Calculated properties

crystal & system & functional & remark & non-dissociative adsorption energy (negative if bound) [eV] \\
\hline
bare TiN(100) & H2 adsorbed on a full inhibitor layer of butylamine (bound by BuNH2 → C4H10N* + ½ H2; 5.6 per nm²), 1.78 nm² cell & optB88-vdW//r²SCAN+rVV10 & r2SCAN+rVV10 missed its lab check on layers' densities and losses & -0.04 \\
amorphous HfO2 with 6.7 OH per nm² & H2O adsorbed on a full inhibitor layer of 1,2,4-triazole (bound by triazole + OH* → C2H2N3* + H2O; 4.2 per nm²), 1.19 nm² cell & rev-vdW-DF2//r²SCAN+rVV10 & r2SCAN+rVV10 missed its lab check on layers' densities and losses; one patch of a glass that a learned potential made & -0.83 \\
bare Ru(0001) & bis(ethylcyclopentadienyl)ruthenium adsorbed on a full inhibitor layer of 1-octanethiol (bound by OctSH → C8H17S* + ½ H2; 5.7 per nm²), 1.57 nm² cell & r²SCAN+rVV10 & not checked against measurements & -0.45 \\
pristine W(110) & triethylaluminium adsorbed on a full inhibitor layer of aniline (bound by aniline → C6H6N* + ½ H2; 2.7 per nm²), 1.48 nm² cell & r²SCAN+rVV10 & not checked against measurements & -1.42 \\
amorphous SiO2 film surface with an areal OH density of 4.1/nm² & H2O adsorbed on a full inhibitor layer of (dimethylamino)dimethyl(octyl)silane (bound by SiMe2(nOct)(NMe2) + H* → SiC10H23* + C2H7N; 2.8 per nm²), 1.45 nm² cell & HSE06-D3(BJ)//r²SCAN+rVV10 & r2SCAN+rVV10 missed its lab check on layers' densities and losses; one patch of a glass that a learned potential made; the reference surface relaxed to a lower form; the slab has a lower form & -0.31 \\
pristine Cu(111) & dimethylbis(methylcyclopentadienyl)hafnium adsorbed, 1.48 nm² cell & RPBE//r²SCAN+rVV10 & not checked against measurements & 0.63 \\
amorphous Si3N4 with 4.3 F and 4.3 NH per nm² & tetrakis(ethylmethylamido)hafnium adsorbed, 1.16 nm² cell & ωB97M-V//r²SCAN+rVV10 & not checked against measurements; crowded by its periodic images; one patch of a glass that a learned potential made; the slab has a lower form & -1.51 \\